With RPBE, we obtain for a Mg monomer at a close-packed step on Ta(110) (remark: the same calculation in r2SCAN+rVV10 missed its lab check on metal adatoms) an adsorption energy at the step's foot, from the free atom (negative if bound) of -2.032 eV.

Calculations on a single Al adatom at a B step (with a triangular microfacet), with Mg in every second site of its edge, of Al(111) with DFT (PBEsol) (remark: the same calculation in r2SCAN+rVV10 missed its lab check on metal adatoms; the added element's arrangement is assumed) yield an adsorption energy at the step's foot, from the free atom (negative if bound) of -3.425 eV.

Calculations on an adsorbed Fe monomer at a type-B step (triangular microfacet) on Zn(0001) with DFT (PBEsol) (remark: the same calculation in r2SCAN+rVV10 missed its lab check on metal adatoms; the adatom is metastable, as it's lower once it enters or rearranges the surface) yield an adsorption energy at the step's foot, from the free atom (negative if bound) of -3.909 eV.

With r²SCAN+rVV10, we obtain for an adsorbed Mo monomer at a type-B step (triangular microfacet) on Os(0001) (remark: this method missed its lab check on metal adatoms) an adsorption energy at the step's foot, from the free atom (negative if bound) of -5.665 eV.

Calculations on a single Sb adatom at a close-packed step of Pt(100) with r²SCAN+rVV10 (remark: not checked against measurements; the program warned about an electronic state) yield an adsorption energy at the step's foot, from the free atom (negative if bound) of -5.716 eV.

With RPBE, we obtain for a single Pd adatom at an A step (with a square microfacet) of Ru(0001) (remark: the same calculation in r2SCAN+rVV10 missed its lab check on metal adatoms) an adsorption energy at the step's foot, from the free atom (negative if bound) of -3.788 eV.

With RPBE, we obtain for a single Pt adatom at an A step (with a square microfacet) of Mg(0001) (remark: the same calculation in r2SCAN+rVV10 missed its lab check on metal adatoms; the adatom is metastable, as it's lower once it enters or rearranges the surface) an adsorption energy at the step's foot, from the free atom (negative if bound) of -6.021 eV.

Calculations on a single Co adatom at an A step (with a square microfacet) of Pd(111) with RPBE (remark: the same calculation in r2SCAN+rVV10 missed its lab check on metal adatoms; the adatom is metastable, as it's lower once it enters or rearranges the surface; the slab's magnetism may be an artefact) yield an adsorption energy at the step's foot, from the free atom (negative if bound) of -3.812 eV.

With DFT (PBEsol), we obtain for an adsorbed Ni monomer at a type-B step (triangular microfacet) on Zr(0001) (remark: the same calculation in r2SCAN+rVV10 missed its lab check on metal adatoms; the adatom is metastable, as it's lower once it enters or rearranges the surface) an adsorption energy at the step's foot, from the free atom (negative if bound) of -5.879 eV.

Calculations on a Pt monomer at a close-packed step on Ag(100) with RPBE (remark: the same calculation in r2SCAN+rVV10 missed its lab check on metal adatoms; the adatom is metastable, as it's lower once it enters or rearranges the surface) yield an adsorption energy at the step's foot, from the free atom (negative if bound) of -3.954 eV.

With DFT (PBEsol), we obtain for an adsorbed Al monomer at a type-B step (triangular microfacet) on Ir(111) (remark: the same calculation in r2SCAN+rVV10 missed its lab check on metal adatoms) an adsorption energy at the step's foot, from the free atom (negative if bound) of -5.754 eV.

With DFT (PBEsol), we obtain for a single Mg adatom at an A step (with a square microfacet) of Cu(111) (remark: the same calculation in r2SCAN+rVV10 missed its lab check on metal adatoms) an adsorption energy at the step's foot, from the free atom (negative if bound) of -2.463 eV.

With RPBE, we obtain for a Bi monomer at a close-packed step on Au(100) (remark: the same calculation in r2SCAN+rVV10 missed its lab check on metal adatoms) an adsorption energy at the step's foot, from the free atom (negative if bound) of -2.733 eV.

With DFT (PBEsol), we obtain for a single Ru adatom at an A step (with a square microfacet) of Hf(0001) (remark: the same calculation in r2SCAN+rVV10 missed its lab check on metal adatoms) an adsorption energy at the step's foot, from the free atom (negative if bound) of -8.643 eV.